First-principles data

* CrMn6Ga3 (P21/m, no. 11): r2SCAN site moments (Cr) -3.10 μB